Simulation summary

| Formula | System | Method | Remark | Interfacial Zr–Ti contact density (Zr in the film, Ti in the electrode) [per nm²] | Shortest contact distance between film Zr and electrode Ti atoms [Å] | Interatomic distance averaged over Zr(film)···Ti(electrode) contacts [Å] |
|---|---|---|---|---|---|---|
| shorted capacitor of polar (Pca21) Hf0.5Zr0.5O2 (001) on Ti-ended TiN(111) and under Al(111) | 8 cation planes thick, ordered alloy, rock-salt TiN and fcc Al strained to fit the film, abrupt single-domain model, polarization counted from cubic fluorite, polarized away from the top interface, at the interface that the polarization points toward | r2SCAN+rVV10 | not checked against measurements; the top electrode is strained by up to 6.9%; an electrode reconstructed; the film became distorted at an interface; the film reconstructed here | 12.6 | 2.88 | 3.31 |